Crystal, Symmetry, System, Theory, Remark, Result
tetragonal TaIr₃Al₂, P4/mmm, "neutral Ta vacancy, 24-atom cell", hybrid DFT (HSE06), -, DOS within ~0.4 eV of E_F 0.312 states/eV per atom
tetragonal LaRu₂Ga₂B, P4/mmm, -, DFT (r2SCAN), -, DOS within ~0.4 eV of E_F 0.317 states/eV per atom
hexagonal YPd₆Ga₄, P6̄m2, -, DFT (r2SCAN), -, DOS within ~0.4 eV of E_F 0.387 states/eV per atom
La2Pd4As3Te, P-4m2, "Bi substituting for As (4-fold site), 8.33% Bi", rev-vdW-DF2, -, DOS within ~0.4 eV of E_F 0.445 states/eV per atom
trigonal Hf₃GeCN, P3̄m1, "Al-on-Ge substitution, 1 in 6", DFT (r2SCAN), -, DOS within ~0.4 eV of E_F 0.279 states/eV per atom
tetragonal Zn₄PS₂Cl, I4/mmm, -, DFT (r2SCAN), -, DOS within ~0.4 eV of E_F 0.117 states/eV per atom
trigonal CoAuAgSn₂, P3m1, -, DFT (r2SCAN), -, DOS within ~0.4 eV of E_F 0.390 states/eV per atom; spin polarization near E_F -23.22 %; maximum local spin moment 0.597 μB
tetragonal Ti₂PdIn, P4/mmm, -, r2SCAN+SOC, -, DOS within ~0.4 eV of E_F 1.105 states/eV per atom
MoSiC2, R3m, "neutral C-on-Mo antisite, 28-atom cell", DFT (PBEsol), "doubtful: the average over energy may be far from the value at the Fermi level itself, and can even change the other way", DOS within ~0.4 eV of E_F 0.420 states/eV per atom
AgIn6Au5Sn3, P1, -, HSEsol, -, DOS within ~0.4 eV of E_F 0.289 states/eV per atom
monoclinic Ca₃Ir₂B, C2/c, "neutral Ca-on-Ir antisite defect, 24-atom cell", r2SCAN-L, -, DOS within ~0.4 eV of E_F 0.501 states/eV per atom
ScRu3Sn2, P-3m1, "neutral Sn vacancy (site 2 of 3), 36-atom cell", SCAN, doubtful, DOS within ~0.4 eV of E_F 0.681 states/eV per atom
B2 NiMn, Pm3̄m, "Bi-on-Ni substitution, 25% Bi", AM05, "doubtful: the run may have ended in a false, metastable or unconverged electronic or spin state", DOS within ~0.4 eV of E_F 1.132 states/eV per atom; spin polarization near E_F -34.94 %; cell spin magnetic moment 14.35 μB; maximum local spin moment 3.219 μB
D1a WNi₄, -, -, r2SCAN+rVV10, -, DOS within ~0.4 eV of E_F 0.955 states/eV per atom
tetragonal Mg₂YAu₂, I4/mmm, -, r2SCAN+SOC, -, DOS within ~0.4 eV of E_F 0.502 states/eV per atom
orthorhombic La₂Zn₄GaAl₃, C222, "Y-on-La substitution, 1 in 6", DFT (PBEsol), -, DOS within ~0.4 eV of E_F 0.303 states/eV per atom
B1 InAs, -, "Te-on-As substitution, 1 in 16", mBEEF, doubtful, DOS within ~0.4 eV of E_F 0.541 states/eV per atom
tetragonal NbW₂Mo₅, I4/mmm, "neutral Mo-on-W antisite defect, 32-atom cell", rev-vdW-DF2, -, DOS within ~0.4 eV of E_F 0.515 states/eV per atom
Mg3GaSn4, Pmmm, -, DFT (r2SCAN), doubtful, DOS within ~0.4 eV of E_F 0.364 states/eV per atom
NaCl-type InTe, -, "I-on-Te substitution, 1 in 16", SOGGA, -, DOS within ~0.4 eV of E_F 0.440 states/eV per atom
hexagonal LaPdGa, P6̄m2, "Pt-on-Pd substitution, 16.7% Pt", rMS-RPBEl, -, DOS within ~0.4 eV of E_F 0.744 states/eV per atom
trigonal WTi₅C₄Si₂, P3m1, "Ge-on-Si substitution (next to 6 Ti), 1 in 8", DFT (PBEsol), -, DOS within ~0.4 eV of E_F 0.307 states/eV per atom
Ti9ZnIn2, P4/mmm, -, hybrid DFT (HSE06), -, DOS within ~0.4 eV of E_F 0.848 states/eV per atom
hexagonal Rh₂Al₅, P6₃/mmc, "Pt-on-Rh substitution (9-fold site), 1 in 8", mTASK, -, DOS within ~0.4 eV of E_F 0.192 states/eV per atom
cubic YCu₇O₁₂, Im3̄, "neutral Cu vacancy (6-fold site), 40-atom cell", DFT (PBEsol), -, DOS within ~0.4 eV of E_F 0.479 states/eV per atom
monoclinic Al₁₀As₃P₅Sb₂, Pm, -, hybrid DFT (HSE06), -, DOS within ~0.4 eV of E_F 0.195 states/eV per atom
TiNi2Si2, I4/mmm, "neutral Ni vacancy, 25-atom cell", r2SCAN+rVV10, -, DOS within ~0.4 eV of E_F 0.600 states/eV per atom
trigonal CaAuAs, P31m, "S-on-As substitution (next to 3 Au and 6 Ca), 1 in 9", DFT (PBEsol), -, DOS within ~0.4 eV of E_F 0.194 states/eV per atom
monoclinic Mg₃ScZr₂, C2/m, -, DFT (r2SCAN), -, DOS within ~0.4 eV of E_F 0.871 states/eV per atom
monoclinic AgCu₇, P2/m, -, optPBE-vdW, -, DOS within ~0.4 eV of E_F 0.287 states/eV per atom
WSeTe, -, sheet, mTASK, -, DOS within ~0.4 eV of E_F 0.202 states/eV per atom
C15 NbCr₂, Fd3̄m, "Re-on-Cr substitution, 1 in 16", DFT (PBEsol), -, DOS within ~0.4 eV of E_F 1.156 states/eV per atom